{"formula": "amorphous HfO2 surface with an OH density of 6.7 nm⁻²", "case": "trichloro(cyclopentadienyl)hafnium adsorbed on a full inhibitor layer of acetylacetone (enol) (bound by Hacac + OH* → C5H7O2* + H2O; 3.3 per nm²), less one molecule per cell,, 1.19 nm² supercell", "xc": "ωB97M-V//r2SCAN+rVV10", "remark": "not checked against measurements; one patch of a glass that a learned potential made", "adsorption energy of the intact molecule, negative when bound [eV]": -0.59}
{"formula": "pristine TiN(100)", "case": "reaction [C6H9]* + RuO4 → [C6H9]O2RuO2* at a full inhibitor layer of 1-hexyne (bound by BuCCH → C6H9* + ½ H2; 5.6 per nm²), 1.78 nm² supercell", "xc": "r2SCAN+rVV10", "remark": "its electronic state is in doubt; other bonds change too", "shorter reacting C–O bond distance at the saddle point [Å]": 1.44, "longer of the two reacting C-O distances at the TS [Å]": 1.75}
{"formula": "pristine Cu(111)", "case": "reaction Ru(EtCp)2 → Ru(EtCp)* + EtCp* (Ru(EtCp)2 = bis(ethylcyclopentadienyl)ruthenium) at a full inhibitor layer of butanoic acid (bound by nPrCOOH → C4H7O2* + ½ H2; 6.1 per nm²), 10 Pa gas pressure, 1.48 nm² cell", "xc": "transition-state theory on rev-vdW-DF2//r2SCAN+rVV10", "remark": "not checked against measurements; a surface atom is drawn up, over an unknown barrier; from a constrained structure, not a true saddle; the inhibitors move aside, over an unknown barrier; with estimated vibrations", "common logarithm of the forward reaction rate coefficient (per second, from the adsorbed state) at 250 °C": -25.1}
{"formula": "(0001)-oriented Ru with a (2×2) superstructure of hcp-bound O (one O per four surface Ru atoms)", "case": "reaction [C6H6N]* + MoO2Cl2 → Cl* + [C6H6N]MoO2Cl* at a full inhibitor layer of aniline (bound by aniline → C6H6N* + ½ H2; 4.0 per nm²), 10 Pa gas pressure, 1.76 nm² cell", "xc": "transition-state theory on optB88-vdW//r2SCAN+rVV10", "remark": "not checked against measurements; from a constrained structure, not a true saddle; with estimated vibrations", "common logarithm of the forward reaction rate coefficient (per second, from the adsorbed state) at 400 °C": 1.8}